{"formula": "(001)-oriented Nb₄NiSi surface", "sg": "P4/mcc, #124", "case": "a half layer of NiSi termination above 4 Nb", "xc": "r²SCAN", "isotropic surface stress f (tensile positive) [N/m]": 2.1}
{"formula": "CdInSbTe", "sg": "R3m", "xc": "r2SCAN+rVV10", "ΔE_hull [meV atom⁻¹]": 17, "crystal binding energy relative to isolated atoms [eV atom⁻¹]": 2.66, "density ρ [g/cm³]": 5.70, "formation energy per atom including spin-orbit coupling [eV atom⁻¹]": -0.339}
{"formula": "AgCuGa2Se4", "sg": "I-4", "case": "(102) surface, ending in Se over AgCuGa2Se2, from the bulk band edges", "xc": "r²SCAN", "valence band maximum below the vacuum level [eV]": 5.25}
{"formula": "Ba2ScO3F", "sg": "I4mm", "case": "F vacancy", "xc": "r2SCAN with HSE06 band edges", "(+/0) defect level above the top of the valence band [eV]": 3.14, "(+/0) defect level below the bottom of the conduction band [eV]": 1.90, "(0/−) defect level above the top of the valence band [eV]": 4.46, "(0/−) defect level below the bottom of the conduction band [eV]": 0.58}